Formula  Symmetry  System  Method  Work function [eV]
Sc2 Y3 (0 0 1) surface  No. 15  film thickness 8.3 Å  hybrid DFT (HSE06)  3.2